crystal, symmetry, theory, maximum polar-mode LO frequency ωLO [cm-1]
tetragonal scandium tin molybdenum oxide ScSnMoO6, P42nm, PBEsol+U, 758
monoclinic potassium sodium thorium oxide K3NaTh2O6, C2/c, DFT-r2SCAN, 558